## p(2×2) asymmetric-dimer reconstruction of clean Ge(100), Ga atom (in C4H10Ga; bonded to 2 C, and to 2 Ge of the surface) of reacted GaEt3 (split into C4H10Ga (on Ge) and C2H5 (on Ge)), at a coverage of 0.78/nm²
r2SCAN+rVV10 results
remark: other products may be lower
shortest Ga-C bond distance: 1.98 Å
largest bond length d(Ga–C): 1.99 Å
d_min(Ga_ads–Ge_surf): 2.61 Å
Ga-Ge bond length to surface (max): 2.68 Å
Δz above the uppermost heavy atom of the adsorbate-free surface: 1.5 Å